Calculated properties

Calculations on ordered Mg$_{2.5}$Zn$_{0.5}$Cu$_2$ (space group P4/mmm) with r2SCAN yield a lattice constant a of 3.124 Å, a lattice constant c of 15.92 Å, a density of 4.716 g/cm³, a mean distance to the nearest neighbour of 2.711 Å and a shortest distance between two atoms of 2.699 Å.

Calculations on the Ba2 La1 O3(010) surface (space group Immm) (10.6 Å thick) with r2SCAN yield a mean distance to the nearest neighbour of 2.502 Å, a distance between the film's outermost nuclei of 8.329 Å and a shortest distance between two atoms of 2.320 Å.